{"compound": "Ge(111), with one H on each top Ge atom", "system": "etch step (*Ge)3GeH + F2(g) → (*Ge)2GeHF + *GeF (F2 breaking the Ge-Ge back bond), 1.25 nm² cell", "method": "r²SCAN+rVV10", "r(Ge–F) of the shorter new bond in the product [Å]": 1.78, "length of the new Ge-F bond in the product, longer of two [Å]": 1.82}